When a restructured amorphous Si3N4 surface bearing NH2 and NH following uptake of 0.9 HCl per nm² (1.16 nm² cell) is calculated with HSE06//r2SCAN+rVV10 (remark: a rebuilt layer, which a real surface needn't reach; one patch of a glass that a learned potential made), the energy of the highest occupied electronic state in the slab's upper half, with the vacuum level at zero is -5.59 eV and the E_LUMO − E_vac for the upper half of the slab is -0.87 eV.

We ran HSE06//r2SCAN+rVV10 on the fluorinated rutile SnO2 (110) facet with 4.7 × 10¹⁴ terminal F/cm² and 4.7 × 10¹⁴ bridging F/cm², after replacement of 3.1 × 10¹⁴ O/cm² by 2 F each (1.29 nm² cell) (remark: a rebuilt layer, which a real surface needn't reach; sensitive to the slab's thickness) and found that its energy of the highest occupied electronic state in the slab's upper half, with the vacuum level at zero is -11.78 eV and its E_LUMO − E_vac for the upper half of the slab is -8.45 eV.

When initially bare AlN(10-10), after adsorbing 6.5 Cl per nm² (0.93 nm² cell) is calculated with HSE06//r2SCAN+rVV10 (remark: a rebuilt layer, which a real surface needn't reach), the energy of the highest occupied electronic state in the slab's upper half, with the vacuum level at zero is -7.38 eV and the E_LUMO − E_vac for the upper half of the slab is -3.64 eV.

When InGaZnO4 (amorphous, initially bare) after 2-for-1 substitution of F for O at 6.0 O sites per square nanometer (1.16 nm² cell) is calculated with r2SCAN+rVV10 (remark: one patch of a glass that a learned potential made), the energy of the highest occupied electronic state in the slab's upper half, with the vacuum level at zero is -7.81 eV and the E_LUMO − E_vac for the upper half of the slab is -5.51 eV.

When monoclinic HfO2 (-111), hydroxylated to 2.3 terminal and 2.3 bridging OH per nm², with 6.1 HCl adsorbed per nm² (1.31 nm² cell) is calculated with r2SCAN+rVV10, the energy of the highest occupied electronic state in the slab's upper half, with the vacuum level at zero is -7.93 eV and the E_LUMO − E_vac for the upper half of the slab is -3.51 eV.

When GaN(0001), with OH on three in four of the top Ga atoms and H2O on the rest, after replacing 5.7 OH per nm² by Br (1.05 nm² cell) is calculated with HSE06//r2SCAN+rVV10 (remark: a rebuilt layer, which a real surface needn't reach; the polar slab has an unscreened field; the starting surface has a lower form), the energy of the highest occupied electronic state in the slab's upper half, with the vacuum level at zero is -7.38 eV and the E_LUMO − E_vac for the upper half of the slab is -3.62 eV.

We ran HSE06//r2SCAN+rVV10 on a reconstructed, initially bare β-Ga2O3(010) surface with 10.2 HF/nm² adsorbed (1.37 nm² cell) (remark: a rebuilt layer, which a real surface needn't reach) and found that its energy of the highest occupied electronic state in the slab's upper half, with the vacuum level at zero is -9.11 eV and its E_LUMO − E_vac for the upper half of the slab is -3.44 eV.

When rearranged OH-terminated amorphous Al2O3 after adsorption of 1.8 HCl/nm² (1.11 nm² cell) is calculated with r2SCAN+rVV10 (remark: a rebuilt layer, which a real surface needn't reach; one patch of a glass that a learned potential made), the energy of the highest occupied electronic state in the slab's upper half, with the vacuum level at zero is -6.71 eV and the E_LUMO − E_vac for the upper half of the slab is -2.24 eV.

We ran r2SCAN+rVV10 on a rearranged form of fluorinated monoclinic ZrO2(-111), with F (1.33 nm² cell) and found that its energy of the highest occupied electronic state in the slab's upper half, with the vacuum level at zero is -9.17 eV and its E_LUMO − E_vac for the upper half of the slab is -4.47 eV.

When the previously bare (111) facet of bixbyite-phase In2O3 on which O atoms at an areal density of 5.1 nm⁻² have each been replaced with 2 F (1.78 nm² cell) is calculated with HSE06//r2SCAN+rVV10 (remark: a rebuilt layer, which a real surface needn't reach), the energy of the highest occupied electronic state in the slab's upper half, with the vacuum level at zero is -8.42 eV and the E_LUMO − E_vac for the upper half of the slab is -5.43 eV.

When a rearranged form of fluorinated rutile TiO2(110), with terminal F and bridging F, after replacing 0.9 O per nm² by 2 F each (1.15 nm² cell) is calculated with r2SCAN+rVV10 (remark: sensitive to the slab's thickness), the energy of the highest occupied electronic state in the slab's upper half, with the vacuum level at zero is -9.38 eV and the E_LUMO − E_vac for the upper half of the slab is -6.37 eV.

We ran r2SCAN+rVV10 on the silicon (110) surface, fully hydrogen-terminated with one H per top Si atom, after adsorbing 2.4 HCl per nm² (1.25 nm² cell) (remark: a rebuilt layer, which a real surface needn't reach; this method missed its lab check on level shifts) and found that its energy of the highest occupied electronic state in the slab's upper half, with the vacuum level at zero is -5.18 eV and its E_LUMO − E_vac for the upper half of the slab is -3.88 eV.